Calculated properties

PSU2 (C2/c, monoclinic) by r2SCAN meta-GGA => energy liberated by reaction with solid H2O 2.82 eV per molecule
UNiAs (P63/mmc) by r2SCAN meta-GGA => energy liberated by reaction with solid H2O 3.05 eV per molecule
B4OsU (Cmmm, orthorhombic) by r2SCAN meta-GGA => energy liberated by reaction with solid H2O 1.69 eV per molecule
Th3P4-type As4U3 (I-43d, cubic) by r2SCAN meta-GGA => energy liberated by reaction with solid H2O 1.55 eV per molecule